First-principles data

According to r2SCAN+U, Mn5Cr(PO4)6 (space group P1) has a magnetisation of 0.027 T. At the r2SCAN level, hexagonal Sr3RhN3 (space group P63/m) shows a magnetisation of 0.074 T and a spin polarisation at Fermi level of -68 %. At the r2SCAN level, EuPtGe (space group P213) shows a magnetisation of 1.16 T and a spin polarisation at Fermi level of 63 %. At the r2SCAN level, rhombohedral K2MgZn3F12 (space group R-3m) shows a magnetisation of 0.087 T and a spin polarisation at Fermi level of -100 %. According to r2SCAN, monoclinic CaTi2S4 (space group C2/m) has a magnetisation of 0.16 T and a spin polarisation at Fermi level of 99 %. At the r2SCAN level, triclinic NpP2IO8 (space group P-1) shows a magnetisation of 0.038 T and a spin polarisation at Fermi level of -18 %. According to r2SCAN, hexagonal Gd5Ru19P12 (space group P-62m) has a magnetisation of 0.15 T and a spin polarisation at Fermi level of 4 %. At the r2SCAN+U+rVV10 level, monoclinic CsCaMnCl6 (space group C2) shows a magnetisation of 0.16 T.